ZrN in P63/mmc by r2SCAN -> elastic Debye temperature 662.5 K [lab value: ZrN (Fm-3m): Debye temperature 515 K (calorimetric)]